Computed values

| Formula | Symmetry | System | Functional | Remark | Result |
|---|---|---|---|---|---|
| R8 silicon | R-3 | neutral vacancy (V_{Si}) (site 2 of 2), supercell of 32 atoms | PBE | - | mean outward shift of the defect site's first shell of neighbours -0.387 Å; largest shift of a host atom 1.155 Å |
| ordered In0.5Al0.5Sb0.5As0.5 | P3m1 | (11-20) facet, 19.7 Å thick layer | PBEsol | - | ionization energy 4.82 eV |
| α-aluminum fluoride | R-3c | Ga substituting for Al (Ga_{Al}), 1 of 8 replaced | PBEsol | - | lattice constant a 4.955 Å; lattice constant c 12.58 Å; mean distance from the doped site to its 6 nearest neighbours 1.884 Å; change in volume per atom 0.899 % |
| Li2SrGeS4 | I-42m | Cl substituting for S (Cl_{S}), doped with 25% chlorine and biaxially strained by +0.8% in the (001) plane | LDA | doubtful: the moment doesn't fit the electron count, so bands are partly filled on this k-mesh | net spin moment of the cell 0.858 μB; largest spin moment on one atom 0.144 μB |